compound & system & functional & remark & result \\
\hline
gas-phase reaction InI2 → InI + I & - & ωB97M-V//PBE0-D3(BJ) & not checked against measurements & bond dissociation enthalpy (BDE) at 298 K 88.5 kJ mol⁻¹; ΔG_rxn at 298 K and 1 bar 59 kJ mol⁻¹; ΔG_rxn at 500 K and 1 bar 37 kJ mol⁻¹; ΔG_rxn at 700 K and 1 bar 15 kJ mol⁻¹ \\
the gas-phase reaction Ge(nBu)Cl3 → GeCl3 + nBu & - & ωB97M-V//PBE0-D3(BJ) & - & bond dissociation enthalpy (BDE) at 298 K 319.4 kJ mol⁻¹; ΔG_rxn at 298 K and 1 bar 260 kJ mol⁻¹; ΔG_rxn at 500 K and 1 bar 218 kJ mol⁻¹; ΔG_rxn at 700 K and 1 bar 176 kJ mol⁻¹ \\
gas-phase reaction TaCl5(NH2Me) → TaCl5 + MeNH2 & - & CCSD(T)//PBE0-D3(BJ) & not checked against measurements & bond dissociation enthalpy (BDE) at 298 K 132.5 kJ mol⁻¹ \\
gas-phase reaction Li(nacnac) → Li + nacnac & nacnac: N,N'-dimethyl-2,4-pentanediiminato & r²SCAN-D4//PBE0-D3(BJ) & not checked against measurements & bond dissociation enthalpy (BDE) at 298 K 377.6 kJ mol⁻¹ \\
gas-phase reaction NbO(NMe2)3 → NbO(NMe2)2 + NMe2 & - & CCSD(T)//PBE0-D3(BJ) & not checked against measurements & bond dissociation enthalpy (BDE) at 298 K 350.8 kJ mol⁻¹ \\
gas-phase reaction Pt(CO)3(CNMe) → Pt(CO)3 + CNMe & CNMe: methyl isocyanide & r²SCAN-D4//PBE0-D3(BJ) & not checked against measurements & bond dissociation enthalpy (BDE) at 298 K 84.6 kJ mol⁻¹ \\
the gas-phase reaction TaF4(NEtMe) → TaF4 + NEtMe & - & PBE0-D3(BJ) & not checked against measurements & bond dissociation enthalpy (BDE) at 298 K 344.3 kJ mol⁻¹; reaction entropy at a temperature of 298 K and a pressure of 1 bar 186 J/(mol K) \\
gas-phase reaction SiCl3(NH2) → SiCl3 + NH2 & - & r²SCAN-D4//PBE0-D3(BJ) & not checked against measurements & bond dissociation enthalpy (BDE) at 298 K 427.8 kJ mol⁻¹ \\